PBEsol ΔSCF on r2SCAN+rVV10 geometries predicts that a C atom (in a molecule with no bond to the surface; bonded to 3 H and C) of intact adsorbed butanal on α-cristobalite SiO2(101) with 2.4 OSiMe3 and 2.4 OH per nm² (coverage 0.61 per nm²) (remark: not checked against measurements; one of several forms of this termination; at best metastable, as a reacted form is lower) has a core-level C 1s binding-energy shift (relative to C bonded to 3 H and C in gaseous butanal) of -0.71 eV.
HSE06 on r2SCAN geometries gives V_Ga at the P core of the Lomer edge dislocation in GaP (F4̄3m, no. 216) (Burgers vector 1/2⟨110⟩, line along ⟨110⟩, glide plane (001), core structure: 5/7 ring, one defect per 15.4 Å of line) (remark: the same calculation in r2SCAN missed its lab check in Si; may be much too strong, as the cell's other dislocations add to the shear; includes the potential of a charged line, which depends on the cell; the crystal between the cell's cores is strongly sheared) a binding energy to the dislocation (positive = attractive) at a Fermi level 0.37 eV above the VBM of 1.29 eV and a binding energy to the dislocation (positive = attractive) at a Fermi level 1.59 eV above the VBM of 2.22 eV.
r2SCAN gives an O atom (neighbours Ga at 1.84 Å (which has 4 O), In at 2.14 Å (5 O), In at 2.15 Å (6 O)) in amorphous ternary oxide containing indium and gallium in a mole ratio of 2 to 1 (defect-free, quenched sample 6) (remark: not checked against measurements; a learned potential made the glass) an O 1s binding energy shift in the initial-state approximation, relative to the O mean in the pristine film of -0.14 eV.
r2SCAN+rVV10 predicts that the reaction Si-C + CH3OH → Si-OCH3 + H-C of one molecule with one Si-C bond in amorphous SiOC (9 at.% C, no H, modeled as Si₄₂C₁₀O₆₄) (at one 2.05 Å bond picked for a low transition state, with the attacked Si bonded to 2 O and 2 C, and the leaving C to 4 Si at angles of 100°, 101° and 113° to the bond) (remark: the glass is a bond-switching model) has a ΔE_ZPE (free gas + empty glass → pre-reactive complex) of 0.02 eV, a ZPE of the transition state minus that of the free gas and the empty glass of 0.04 eV and a zero-point contribution to the energy of reaction (referenced to the isolated molecule and pristine glass) of 0.10 eV.